Computed values

Calculations on F on O's site next to Y on Al's site in alpha-Al2O3 [R-3c] (charge 0, spin 1/2, about C1 symmetry, nucleus: Al with 5 O at 1.78 to 2.11 Å, 2.73 Å from the atom with the most spin) with HSE (remark: this charge is never the stable one; the isotropic part lacks core polarization) yield an isotropic ²⁷Al hyperfine coupling a of 722 MHz and an axial ²⁷Al hyperfine coupling b (A∥ = a + 2b) of 32.5 MHz. Calculations on an In atom (neighbours O at 2.15, 2.15, 2.16, 2.27 and 2.32 Å; nearest metal Ga at 3.07 Å; 2.19 Å from the defect) with the most spin in its sphere at an O vacancy with one H 2.0 Å away (charge 0; as H on metal; the missing O was bonded to 2 In and 2 Zn; the metals nearest to the vacant site are In at 2.1 Å, In at 2.2 Å, Zn at 2.2 Å, Zn at 2.4 Å and Zn at 3.4 Å) in amorphous InGaZnO_x (In/Ga/Zn molar ratio 2/1/1) with r²SCAN (remark: a learned potential made the glass; it may ionize in a larger cell; this form is never the stable one in HSE06) yield a net s spin on the atom (in its PAW sphere) of 0.071 electrons, a net p spin on the atom (in its PAW sphere) of 0.035 electrons and a net d spin on the atom (in its PAW sphere) of 0.008 electrons. Calculations on the reaction Ru(cymene)(chd)(g) + 43/3 O3(g) → Ru(s) + 16 CO2(g) + 11 H2O(g) (chd: 1,3-cyclohexadiene, cymene: p-cymene) with RPBE//rev-vdW-DF2 (remark: this method missed its lab check, putting depositions too far uphill) yield an electronic reaction energy of -108.77 eV, a reaction free energy with each gas at 1 bar (200 °C) of -116.14 eV, a reaction free energy with each gas at 1 bar (300 °C) of -117.79 eV and a reaction free energy with each gas at 1 bar (400 °C) of -119.42 eV. Calculations on a near-interfacial As vacancy in the Al₂O₃/InAs(001) heterostructure (In-terminated substrate) (d = 5.1 Å from interface 1 on the InAs side, upper InAs (001) face with cation termination contacting Al₂O₃, 4×In coordination) with HSE (remark: one site in one model; one charge is only metastable; this method missed its lab check; includes rebonding) yield a vertical level above valence band of InAs (charge 0 to -1) of 1.03 eV, a relaxation energy after the vertical transition (charge 0 to -1) of 0.48 eV, a vertical level above valence band of InAs (charge -1 to 0) of 0.11 eV, a relaxation energy after the vertical transition (charge -1 to 0) of 0.44 eV and a mass-weighted displacement ΔQ between the charge states (0/-1) of 18.4 amu^½ Å. Calculations on V_Si near the interface of SiO₂ on a strain-relaxed Si₀.₂₅Ge₀.₇₅(001) substrate (0.2 Å into the amorphous SiO2 from interface 1, at a site bonded to 2 O + 2 Si, Fermi level at the VBM of Si0.25Ge0.75, against Si) with r²SCAN (remark: one site in one model; the defect moves or rebonds away from this site; includes a wider rearrangement of the stack; not converged with the cell's size; not checked against measurements) yield a formation energy (charge -2) of 2.83 eV. Calculations on the etch step SF6(g) → F (on 1 Si) + SF5 (on 1 N and 1 Si) (SF6 breaking its S-F bond) on clean β-Si₃N₄(0001) surface (in-plane cell area of 1.50 nm²) with r²SCAN+rVV10 (remark: the surface is metastable, as it has a lower form) yield a zero-point correction to the adsorption energy before reaction of 0.01 eV and a zero-point correction to the reaction energy (from the separated reactants to the product) of 0.02 eV. Calculations on Al(Me-amd)(CH3) adsorbed on Al/Cu-terminated θ-CuAl2(101) (Me-amd: N,N'-dimethylacetamidinate) with rev-vdW-DF2 (remark: this method missed its lab check) yield a formation energy (against Al(s), CH4(g), NH3(g) and H2(g)) of 2.78 eV. With rev-vdW-DF2, we obtain for incoming O atom adsorbed on Mo(321) with 2.7 CH₂CHCH₂ per nm² already on the surface (A = 1.11 nm²) a shortest bond from adsorbate O to surface Mo of 2.00 Å. With transition-state theory with Eckart tunneling on PW6B95-D3(BJ)//ωB97X-D3(BJ), we obtain for the gas-phase reaction Hf(CH3O)(MeCp)2(CH3) + cyclo[OSiH2OSiH2OSiH2] → Hf(OSiH2OSiH2OSiH2OCH3)(MeCp)2(CH3) (second reactant: a molecular model of a siloxane ring of three Si; surface modeled: silica) (remark: not checked against measurements; overstated, as the saddle lies below the reactants) a log10 of the rate constant in cm³ molecule⁻¹ s⁻¹ (100 °C, high-pressure limit) of -17.0, a log10 of the rate constant in cm³ molecule⁻¹ s⁻¹ (200 °C, high-pressure limit) of -17.1, a log10 of the rate constant in cm³ molecule⁻¹ s⁻¹ (300 °C, high-pressure limit) of -17.2 and a log10 of the rate constant in cm³ molecule⁻¹ s⁻¹ (400 °C, high-pressure limit) of -17.1. With r²SCAN+rVV10, we obtain for a shorted capacitor of polar (Pca21) Hf0.5Zr0.5O2 (001) between Rh(110) electrodes (8 cation planes thick, ordered alloy, fcc Rh strained to fit the film, abrupt single-domain model, polarization counted from cubic fluorite) (remark: this method missed its lab check; includes any change in the interface's bonding) a change in the electron barrier on polarization switching (pointing away from the electrode minus toward it) of -0.40 eV and an effective screening length of -0.029 Å. Calculations on La-substituted tetragonal HfO₂ (P42/nmc) at 12.5% of cation sites with compensating vacancies at 3.12% of O sites, in a clustered configuration with the dopants on neighbouring sites (Hf₂₈La₄O₆₂ cell at its equilibrium lattice parameters) with GGA-PBEsol (remark: the same calculation in r2SCAN+rVV10 missed its lab check; the polar phase is strongly distorted; the tetragonal cell is distorted, and is tetragonal only on average) yield an energy relative to the polar Pca21 phase of -17.1 meV per formula unit. Calculations on the reactant complex of the gas-phase abstraction Cu(hfac)(vtms) + OH → Cu(Si(CH2)(CH3)2(CHCH2))(hfac) + H2O (doublet; hfac: hexafluoroacetylacetonate, vtms: vinyltrimethylsilane, SiC5H12) with r²SCAN-D4//ωB97X-D3(BJ) (remark: not checked against measurements) yield an enthalpy at 298 K relative to the separated reactants of -140.8 kJ/mol.